First-principles data

wolframite-type NiMoO₄
functional: HSE
magnetic moment: 0.0 μB/atom

Co₃Al₂Si (P3̄m1)
functional: r²SCAN
magnetic moment: 0.2 μB/atom

MgRh₂Ga (P6₃/mmc)
functional: r²SCAN
magnetic moment: 0.0 μB/atom

BaIrGe₃ (I4mm)
functional: r²SCAN
magnetic moment: 0.0 μB/atom

Na₂MgAl₂SiO₄(PO₄)₂ (I4₁/acd)
functional: r²SCAN
magnetic moment: 0.0 μB/atom

Na₃Bi₂O₆ (P2/c)
functional: r²SCAN
magnetic moment: 0.0 μB/atom

Mo4NiC2 (I4/mmm)
functional: r²SCAN
magnetic moment: 0.0 μB/atom

Mg₃ZnO₄ (I4̄3m)
functional: r²SCAN
magnetic moment: 0.0 μB/atom

KAg(CN)₂ (P3̄1c)
functional: r²SCAN
magnetic moment: 0.0 μB/atom

Ni5Pd4 (I4/mmm)
functional: r²SCAN
magnetic moment: 0.6 μB/atom

Li₂Be₇Nb₂O₁₁ (R3m)
functional: r²SCAN
magnetic moment: 0.0 μB/atom

Mg₂Ti₃O₈ (P4₃32)
functional: HSE
magnetic moment: 0.0 μB/atom

Ti₄GaC₃ (P6₃/mmc)
functional: r²SCAN
magnetic moment: 0.0 μB/atom

Cs₄B₅C₂₅ (Amm2)
functional: r²SCAN
magnetic moment: 0.0 μB/atom

WRe₃ON₇H₄ (Pm)
functional: r2SCAN+rVV10
magnetic moment: 0.0 μB/atom

MgInGaF6 (Pnma)
functional: r²SCAN
magnetic moment: 0.0 μB/atom

GaTi₂VO₈ (Cmce)
functional: r2SCAN+rVV10
magnetic moment: 0.0 μB/atom

K₂S (P6̄)
functional: r2SCAN+rVV10
magnetic moment: 0.0 μB/atom

NiAu2Sn6 (P-3m1)
functional: r²SCAN
magnetic moment: 0.0 μB/atom

RbUO3 (Pm-3m)
functional: r²SCAN
magnetic moment: 0.0 μB/atom

Cs₂CuAlCl₅F (P1̄)
functional: HSE
magnetic moment: 0.0 μB/atom

Sr₂ZnTeO₆ (P2₁/c)
functional: r²SCAN
magnetic moment: 0.0 μB/atom

Fe2Al (P-3m1)
functional: r²SCAN
magnetic moment: 1.6 μB/atom

TiNb₂S₉ (P2₁/m)
functional: r2SCAN+rVV10
magnetic moment: 0.0 μB/atom